Simulation summary

- Li2ZnAl intermetallic [No. 216]: r2SCAN calculated band gap 0.00 eV
- Li2AlTeI3 [No. 8]: r2SCAN+rVV10 calculated band gap 2.63 eV
- LiTlI2 [I4/mcm]: HSE06 calculated band gap 2.05 eV
- barium perrhenate (BaRe2O8) [No. 87]: HSE06 calculated band gap 5.75 eV